| Formula | Case | Theory | Remark | Nuclear quadrupole coupling constant C_Q of ⁷¹Ga [MHz] |
|---|---|---|---|---|
| amorphous InGaZnO4 of low density (4.75 g/cm³) | Ga atom (bonded to 4 O at 1.81 to 1.87 Å), defect-free, quenched sample 2 | HSE06 on r2SCAN geometries | such values missed their lab check; a learned potential made the glass | 15.9 |